With hybrid DFT (HSE06), we obtain for rhombohedral Sc$_4$Pt$_2$PdCu (space group R-3m) a DOS within ~0.4 eV of E$_F$ of 0.474 states/eV per atom.

Calculations on a Mn-for-Nb substitution ($\mathrm{Mn_{Nb}}$) in orthorhombic NbPd$_2$ (space group Immm) (1 in 9) with r²SCAN+rVV10 yield a DOS within ~0.4 eV of E$_F$ of 0.611 states/eV per atom, a spin polarization near E$_F$ of -0.33 %, a total spin magnetic moment of the cell of 2.949 μB and a maximum site-projected spin moment of 4.053 μB.

Calculations on neutral Mg on the Pt site ($\mathrm{Mg_{Pt}}$) (site 2 of 4) in tetragonal MgPt$_9$Al$_2$ (space group P4/mmm) (48-atom cell) with DFT-PBEsol yield a DOS within ~0.4 eV of E$_F$ of 0.591 states/eV per atom.

Calculations on Lu substituting for Hf in Hf2Ge (space group I4/mcm) (1 in 16) with SOGGA11 yield a DOS within ~0.4 eV of E$_F$ of 0.498 states/eV per atom.

Calculations on orthorhombic HfZr$_2$Pt$_3$Al$_3$ (space group Amm2) with DFT-PBEsol (remark: doubtful: the cells may differ in a second way, such as a distortion that only some of them made, so their differences needn't come from the stated change) yield a DOS within ~0.4 eV of E$_F$ of 0.599 states/eV per atom.

Calculations on a Cd-for-Au substitution ($\mathrm{Cd_{Au}}$) in orthorhombic Sr$_2$AuGe$_3$ (space group Fmmm) (1 in 4) with hybrid DFT (HSE06) yield a DOS within ~0.4 eV of E$_F$ of 0.206 states/eV per atom.

Calculations on trigonal IrGe$_4$ (space group P3$_1$21) with vdW-DF3-opt2 yield a DOS within ~0.4 eV of E$_F$ of 0.269 states/eV per atom.

Calculations on D019 Mg$_3$Y (space group P6$_3$/mmc) with DFT (r2SCAN) yield a DOS within ~0.4 eV of E$_F$ of 0.708 states/eV per atom.